Simulation summary

When HNEtMe adsorbed on bare TiN(100) (adsorbed without dissociation, 0.86/nm²) is calculated with vdW-DF2, the shortest bond from adsorbate N to surface Ti is 2.45 Å.